AuCu2Ag in P4/mmm
functional: PBEsol
density of states within about 0.2 eV of the Fermi energy: 0.263 states/eV per atom
average Fermi velocity: 8.702 10⁵ m/s
G_Hill: 41.97 GPa
Young's modulus (Voigt–Reuss–Hill average): 115.5 GPa
elastic modulus C11: 204.9 GPa
elastic modulus C12: 120.3 GPa

TiNbSe2Te2 in P3m1
functional: rVV10
density of states within about 0.2 eV of the Fermi energy: 0.651 states/eV per atom